DFT results

crystal & space group & case & theory & remark & DOS near E_F (about ±0.4 eV) [states/eV per atom] \\
\hline
ordered Ta0.25Nb0.75N & #187 & tin dopant on a niobium site, 1 in 9 & DFT-PBEsol & doubtful & 0.174 \\